Computed values

## rock-salt RbF(001) slab (Fm-3m), 8.4-Å-thick slab
SevenNet-l3i5 (machine-learned potential) results
surface formation energy: 0.17 J/m2

## Sc<sub>2</sub>PtZn(110) slab (Fm-3m), 9.3-Å-thick slab
DFT (PBEsol) results
average nearest-neighbor distance: 2.708 Å
film thickness t from the outermost nuclear positions: 7.157 Å
minimum atomic pair distance r<sub>min</sub>: 2.624 Å

## CsCl-type RhIn(110) slab, 6.8-Å-thick slab
DFT (PBEsol) results
DOS within ~0.2 eV of E<sub>F</sub>: 0.564 states/eV per atom

## Ti<sub>2</sub>STe<sub>2</sub>Se, two-dimensional crystal
DFT (LDA) results
average nearest-neighbor distance: 2.527 Å
thickness t measured between outermost atomic centres: 3.690 Å
cell length a: 6.853 Å
avg. distance from Se to its 3 NNs: 2.511 Å
avg. distance from Te to its 3 NNs: 2.726 Å

## AuCuSn2 (Pnnm), (010) surface, 7.3 Å film
PET-OMat-S (machine-learned potential) results
surface formation energy: 0.57 J/m2

## ordered WS<sub>1.5</sub>Se<sub>0.5</sub> (Pmc2<sub>1</sub>), two-dimensional crystal, 1L
optB88-vdW results
remark: doubtful
E<sub>vac</sub> − E<sub>VBM</sub>: 5.97 eV

## Mo2S3Se (P3m1), Bi substituting for Se, 1 in 4
DFT (LDA) results
remark: doubtful
net μ<sub>spin</sub> per cell: 0.000 Bohr magnetons
maximum local spin moment: 0.000 Bohr magnetons

## wurtzite MgTe
HSE06@PBE results
calculated largest gap near E<sub>F</sub>: 3.186 eV
calculated HOMO-LUMO energy gap ΔE<sub>HL</sub>: 3.186 eV
expt.: band gap = 3.49 eV (β, wurtzite, direct)

## ordered W<sub>0.25</sub>Mo<sub>0.75</sub>Te<sub>2</sub> (P-6m2), neutral V<sub>Te</sub> (site 4 of 4), 36-atom supercell
HSE06@PBE results
calculated largest gap near E<sub>F</sub>: 0.819 eV
calculated HOMO-LUMO energy gap ΔE<sub>HL</sub>: 0.819 eV

## PbSiGe<sub>2</sub>(100) slab (Pmn2<sub>1</sub>), 6.3-Å-thick slab
DFT (PBE) results
surface formation energy: 0.54 J/m2

## LiCuGa<sub>2</sub>S<sub>4</sub> (I-42m), neutral Cu<sub>Li</sub>, 32-atom supercell, referenced to the pure elements
DFT (PBEsol) results
E<sub>f</sub>: 1.65 eV

## CrOCl (Pmmn), sheet, 2 layers
rev-vdW-DF2 results
conduction-band effective mass: 0.98 mₑ

## zinc-blende CdTe (F-43m), Al substituting for Cd, 1 in 16
DFT (PBEsol) results
cell length a: 6.496 Å
average bond length at the dopant site (4 nearest neighbors): 2.673 Å
atomic volume change ΔΩ/Ω<sub>0</sub>: -0.021 %

## ordered GeSe<sub>0.5</sub>Te<sub>0.5</sub>(010) slab (Cm), 8.1-Å-thick slab
DFT (PBEsol) results
E<sub>vac</sub> − E<sub>VBM</sub>: 4.74 eV

## orthorhombic NiGe
RPBE results
formation energy from the elements: -0.21 eV/atom

## B1 ZrC
DFT (PBEsol) results
DOS within ~0.4 eV of E<sub>F</sub>: 0.158 states/eV per atom